First-principles data

- MoAsF (space group R3m): HSE06 calculated band gap 1.9 eV